Calculated properties

AgCuF3 (space group P4/mbm)
functional: HSE06 hybrid DFT
calculated direct gap E_g^dir: 3.10 eV

P-4m2 AlInAs2(001) [zincblende (100)] on P6/mmm Li3N(10-10)
functional: r²SCAN+rVV10 with HSE06 band edges
remark: this method missed its lab check
E_v(AlInAs2) - E_v(Li3N): 0.14 eV
E_c(AlInAs2) - E_c(Li3N): -0.46 eV

Cu2InF8 (space group I422)
functional: HSE06 hybrid DFT
maximum absolute local magnetic moment on Cu (atomic-sphere integration): 0.82 μB

CaCo2Zn9 (space group I4_1/amd)
functional: r²SCAN + spin-orbit coupling
magneto-crystalline anisotropy energy density K_MCA: -0.0047 MJ/m³
E_MCA: -0.0026 meV per magnetic atom